Computed values

According to DFT (r2SCAN), triclinic Ti₇WO₁₆ (P1) (remark: doubtful: the cell and its end members may not have kept one structure) has an alloy formation enthalpy from the P21/c parent compounds TiO₂ and WO₂ of -10.73 meV/atom.